{"formula": "reaction Ru(PhEt)(chd)(g) + 5/2 (CH3)3CNH2(g) → Ru(s) + 43/4 C2H4(g) + 5/2 HCN(g)", "case": "PhEt: ethylbenzene, chd: 1,3-cyclohexadiene", "xc": "r2SCAN+rVV10//rev-vdW-DF2", "remark": "this method missed its lab check, putting depositions too far uphill", "reaction energy without zero-point or thermal corrections [eV]": 13.09, "ΔrG at 200 °C, pi = 1 bar for every gas [eV]": 4.21, "ΔrG at 300 °C, pi = 1 bar for every gas [eV]": 2.57, "ΔrG at 400 °C, pi = 1 bar for every gas [eV]": 0.95}
{"formula": "clean (0001) surface of β-Si₃N₄", "case": "N atom (in C10H29N5Ta; bonded to 2 C and Ta, and to Si of the surface; N-C 1.50 to 1.51 Å, N-Ta 2.25 Å, N-surface Si 1.84 Å) of reacted Ta(NMe2)5 (split into C8H23N4Ta (on N and Si), H (on N) and C2H6N (on Si)), coverage 0.67 per nm²", "xc": "HSE06 ΔSCF on r2SCAN+rVV10 geometries", "remark": "not checked against measurements; the surface is metastable, as it has a lower form; other products may be lower", "shift of the N 1s binding energy relative to N bonded to 2 C and Ta in gaseous Ta(NMe2)5, mean over 5 alike atoms [eV]": 2.29}
{"formula": "Al₃Nb", "sg": "I4/mmm, #139", "case": "D022 structure, in shear on (110) along [1-11], other stresses relaxed", "xc": "r²SCAN", "interatomic distance of the most elongated Nb-Al neighbor pair at 17.5% applied shear strain [Å]": 3.166, "interatomic distance of the most elongated Nb-Al neighbor pair at 21% applied shear strain [Å]": 3.243, "interatomic distance of the most elongated Nb-Al neighbor pair at 23.3% applied shear strain [Å]": 3.294, "interatomic distance of the most elongated Nb-Al neighbor pair at 24.5% applied shear strain [Å]": 3.323, "interatomic distance of the most elongated Nb-Al neighbor pair at 26.2% applied shear strain [Å]": 3.363, "interatomic distance of the most elongated Nb-Al neighbor pair at 28% applied shear strain [Å]": 3.406}
{"formula": "GaN", "case": "Pb incorporated on the Ga sublattice, charge -1, atom: Pb with 4 N at 2.33 to 2.41 Å, part of the defect", "xc": "PBEsol ΔSCF on r2SCAN geometries", "remark": "such values missed their lab check, which had only other elements; the frozen core may make Pb's shifts too large", "ΔEB(Pb 4f) relative to Pb_Ga (q = +1) [eV]": -2.12}
{"formula": "adsorbate-free Ge(001)-(2×1)", "case": "reaction SnCl2(g) → SnCl2* (addition to dangling bonds; the Sn atom bridges the two sites) at the two atoms of one dimer (bare Ge and bare Ge), 2.56 nm² cell", "xc": "r2SCAN+rVV10", "remark": "one of the step's bonds has already formed", "ZPE correction to the adsorption energy of the unreacted adsorbed state [eV]": 0.02}
{"formula": "gaseous Si(OMe)3(OiPr)", "case": "name: isopropoxytrimethoxysilane", "xc": "G0W0@ωB97X-D3(BJ)//ωB97X-D3(BJ)", "binding energy of occupied level 13 counted down from the HOMO, degenerate levels counted once [eV]": 15.4, "binding energy of occupied level 14 counted down from the HOMO, degenerate levels counted once [eV]": 15.5, "binding energy of occupied level 15 counted down from the HOMO, degenerate levels counted once [eV]": 15.7, "binding energy of occupied level 16 counted down from the HOMO, degenerate levels counted once [eV]": 16.6, "binding energy of occupied level 17 counted down from the HOMO, degenerate levels counted once [eV]": 17.0, "binding energy of occupied level 18 counted down from the HOMO, degenerate levels counted once [eV]": 18.0}
{"formula": "the reaction Rh(C2H4)2(acac)* + O* → Rh(CH3C(O)CHC(CH2)O)(C2H4)2* + OH* on Rh(100)", "case": "acac: acetylacetonate", "xc": "rev-vdW-DF2", "remark": "this method missed its lab check", "ETS − EIS, with the reactants adsorbed separately as the initial state [eV]": 0.94}
{"formula": "Mo monomer at an A step (square microfacet) on Au(111)", "xc": "transition-state theory on r2SCAN+rVV10", "remark": "this method missed its lab check on barriers; the adatom is metastable, as it's lower once it enters or rearranges the surface", "ledge-diffusion hop rate per path along the step bottom at 25 °C [s⁻¹]": 27000, "ledge-diffusion hop rate per path along the step bottom at 100 °C [s⁻¹]": 1.2e+06, "ledge-diffusion hop rate per path along the step bottom at 250 °C [s⁻¹]": 8.3e+07, "ledge-diffusion hop rate per path along the step bottom at 400 °C [s⁻¹]": 8.9e+08}